First-principles data

## TiSnPtSe6 (space group P3m1)
HSE06+D3(BJ) results
remark: doubtful
calculated band gap: 0.36 eV

## trigonal HfPtS6V (space group P312)
sX-LDA results
calculated band gap: 0.00 eV

## rhombohedral CdGa4Zn5 (space group R-3m)
HSE06 results
calculated band gap: 0.00 eV

## orthorhombic Cr2Hf3Si4Ti (space group Amm2)
LDA results
calculated band gap: 0.00 eV

## rhombohedral C3SiTa3Zr (space group R3m)
SG4 results
calculated band gap: 0.00 eV

## tetragonal Cd5Sc4Ti (space group P4/mmm), under biaxial strain of +1% in the (110) plane, other dimensions fixed
HISS results
calculated band gap: 0.00 eV

## monoclinic CrRh2Te4 (space group C2/m)
r²SCAN results
calculated band gap: 0.00 eV

## orthorhombic Cu3InSe6 (space group Cmmm)
PBEsol+D3(BJ) results
calculated band gap: 0.00 eV

## MnCrB4 (space group P6/mmm)
HSEsol results
calculated band gap: 0.00 eV

## trigonal calcium astatide (space group P-3m1), under biaxial strain of +3% in the (0001) plane, other dimensions fixed
rev-vdW-DF2 results
calculated band gap: 2.74 eV

## tetragonal GaIrTaTc (space group P4_2/mmc)
HSE06 results
calculated band gap: 0.00 eV

## tetragonal CuKSe (space group P4/nmm)
HLE17 results
calculated band gap: 1.60 eV

## hexagonal Cs4K2PSb (space group P-6m2)
HSE06 results
calculated band gap: 0.70 eV

## monoclinic Co3PdTe8 (space group C2/m), +1.6% axial strain in the [010] direction
OFR2 results
calculated band gap: 0.00 eV

## tetragonal Bi2OSr5Te (space group P4/mmm), under 4.5 GPa
HSE06 results
calculated band gap: 1.22 eV

## tetragonal Li2SiTe4Zn (space group I-4)
SCAN0 results
calculated band gap: 3.30 eV